r2SCAN gives Ge31Si [P-4m2] a crystallographic density Dx of 5.20 g cm⁻³, an energy relative to the most stable decomposition products of 0 meV atom⁻¹ and an E_coh per atom of 3.90 eV atom⁻¹. r2SCAN gives trigonal barium calcium telluride (BaCa2Te3) [P-3m1] a crystallographic density Dx of 4.60 g cm⁻³, an energy relative to the most stable decomposition products of 26 meV atom⁻¹ and an E_coh per atom of 4.13 eV atom⁻¹. r2SCAN gives cubic zirconium dodecaboride (ZrB12) [Fm-3m] a crystallographic density Dx of 3.63 g cm⁻³, an energy relative to the most stable decomposition products of 17 meV atom⁻¹, an E_coh per atom of 6.38 eV atom⁻¹ and a density of states at the Fermi energy of 0.10 per eV per atom. Measurements on it find a density of 3.63 g/cm³ (cubic). r2SCAN predicts that tetragonal TiNb2Sn intermetallic [P42/mmc] has a crystallographic density Dx of 7.92 g cm⁻³, an energy relative to the most stable decomposition products of 44 meV atom⁻¹, an E_coh per atom of 5.45 eV atom⁻¹ and a density of states at the Fermi energy of 1.15 per eV per atom. r²SCAN+U predicts that tetragonal chromium titanium vanadium oxide (Cr2TiV2O10) [P42nm] has a crystallographic density Dx of 4.62 g cm⁻³ and an energy relative to the most stable decomposition products of 59 meV atom⁻¹. r²SCAN+rVV10 gives CaFe2O4-type strontium yttrium oxide a crystallographic density Dx of 5.40 g cm⁻³, an energy relative to the most stable decomposition products of -20 meV atom⁻¹ and an E_coh per atom of 6.84 eV atom⁻¹. Measurements on it find a density of 5.28 g/cm³ (ceramic, 298 K, bulk density of sintered sample, 98.8% dense). r²SCAN+rVV10 gives trigonal CaMg5Bi4 intermetallic [P-3m1] a crystallographic density Dx of 5.80 g cm⁻³, an energy relative to the most stable decomposition products of 2 meV atom⁻¹ and an E_coh per atom of 2.65 eV atom⁻¹. r²SCAN+U predicts that rhombohedral lithium tin molybdenum oxide (Li2SnMoO6) [R3] has a crystallographic density Dx of 5.22 g cm⁻³ and an energy relative to the most stable decomposition products of 102 meV atom⁻¹.